| Compound | Space group | Functional | Remark | Result |
|---|---|---|---|---|
| La<sub>4</sub>Lu<sub>2</sub>O<sub>9</sub> | P3m1 | HSE06 | doubtful | directionally averaged hole effective mass (harmonic mean) 5.630 m_e |
| In5AsSb4 | Cm | HSE06 | doubtful: the gap is so narrow that the bands may be inverted | directionally averaged hole effective mass (harmonic mean) 0.048 m_e |
| Ga2Al5P4As3 | R3m | PBEsol | - | directionally averaged hole effective mass (harmonic mean) 0.267 m_e |
| SbScSeSTe | Cm | HSE06+D3(BJ) | - | directionally averaged hole effective mass (harmonic mean) 0.334 m_e; mixing energy relative to SbScSe<sub>2</sub>Te and SbScS<sub>2</sub>Te in the Cm structure 13.38 meV per atom |
| MgCd2Hg2Se5 | R3m | r²SCAN+SOC | doubtful: the gap is so narrow that the bands may be inverted | directionally averaged hole effective mass (harmonic mean) 0.096 m_e |
| Ag2NaInBr4 | P2/m | rev-vdW-DF2 | - | directionally averaged hole effective mass (harmonic mean) 0.509 m_e |
| Al2Se2S | Cm | PBEsol+D3(BJ) | - | directionally averaged hole effective mass (harmonic mean) 0.836 m_e |
| Zn5S2SeTe2 | R3m | AK13 | - | directionally averaged hole effective mass (harmonic mean) 0.414 m_e |
| ordered WSe<sub>0.75</sub>S<sub>0.25</sub>Te | Pm | optB88-vdW | - | directionally averaged hole effective mass (harmonic mean) 0.874 m_e; mixing energy relative to WSTe and WSeTe in the R3m structure -0.126 meV per atom |
| ordered Mg<sub>0.75</sub>Hg<sub>0.25</sub>Se | P-43m | LDA | - | directionally averaged hole effective mass (harmonic mean) 0.348 m_e; G<sub>Hill</sub> 15.26 GPa; E<sub>Hill</sub> 41.71 GPa; C11 63.54 GPa; C12 46.44 GPa |
| Sr<sub>2</sub>AlBiO<sub>6</sub> | I4/m | HLE16 | doubtful | directionally averaged hole effective mass (harmonic mean) 1.706 m_e |
| MnInGaTe<sub>4</sub> | I-4 | TASK | not the ground state | directionally averaged hole effective mass (harmonic mean) 0.263 m_e; maximum local spin moment 4.481 μB |
| Cs3KAu2P2 | Pm | r²SCAN+D3(BJ)-ATM | - | directionally averaged hole effective mass (harmonic mean) 1.339 m_e |
| ordered CoPSe<sub>0.75</sub>S<sub>0.25</sub> | R3 | PBEsol+U | - | directionally averaged hole effective mass (harmonic mean) 0.313 m_e; G<sub>Hill</sub> 121.9 GPa; E<sub>Hill</sub> 289.3 GPa; ω<sub>max</sub>(Γ) of the simulation cell 438.6 cm-1; mixing energy relative to CoPS and CoPSe in the P213 structure 10.67 meV per atom; Voigt-Reuss-Hill Poisson ratio ν<sub>VRH</sub> 0.187 |
| NaCaP | P-62m | LDA | - | directionally averaged hole effective mass (harmonic mean) 0.434 m_e; G<sub>Hill</sub> 35.93 GPa; E<sub>Hill</sub> 86.98 GPa; C11 92.63 GPa; C12 26.76 GPa |
| Ra<sub>2</sub>YSbO<sub>6</sub> | Fm-3m | LDA | doubtful | directionally averaged hole effective mass (harmonic mean) 1.452 m_e |